Computed values

Compound & Space group & Case & Theory & Result \\
\hline
trigonal Mg$_{6}$Pd$_{2}$Zn & P$\bar{3}$m1, no. 164 & cadmium substitutional on magnesium (Cd$_\text{Mg}$) (next to 3 Mg, 3 Pd and 1 Zn), 1/24 substitution & HSE & DOS within ~0.4 eV of E$_{F}$ 0.256 states/eV per atom \\
trigonal ZrTi$_{3}$Zn$_{8}$ & P3m1, no. 156 & - & SOGGA11 & DOS within ~0.4 eV of E$_{F}$ 0.769 states/eV per atom; spin polarisation in the vicinity of the Fermi level -6.72 %; highest spin moment of any atom 0.913 Bohr magnetons \\
hexagonal Ba$_{5}$Ga$_{2}$Al$_{3}$Sn & P$\bar{6}$m2, no. 187 & thallium substitutional on gallium (Tl$_\text{Ga}$), 1/6 substitution & HSE & DOS within ~0.4 eV of E$_{F}$ 0.348 states/eV per atom \\
TaWS3Se & Pm & - & optB88-vdW & DOS within ~0.4 eV of E$_{F}$ 0.461 states/eV per atom \\
tetragonal Ta$_{5}$Sb$_{4}$ & I4/m, no. 87 & neutral tantalum-site vacancy (V$_\text{Ta}$) (12-fold site), 27-atom simulation cell & HSE & DOS within ~0.4 eV of E$_{F}$ 0.382 states/eV per atom \\
tetragonal Sc$_{2}$TaRh$_{9}$ & P4/mmm, no. 123 & neutral tantalum-site vacancy (V$_\text{Ta}$), 48-atom simulation cell & r²SCAN+SOC & DOS within ~0.4 eV of E$_{F}$ 0.889 states/eV per atom \\
tetragonal Hf$_{4}$CN & I4$_{1}$md, no. 109 & oxygen substitutional on nitrogen (O$_\text{N}$), 1/6 substitution & GGA-PBEsol & DOS within ~0.4 eV of E$_{F}$ 0.476 states/eV per atom \\
TiRhPdGa & I-4m2 & - & HSE & DOS within ~0.4 eV of E$_{F}$ 0.211 states/eV per atom \\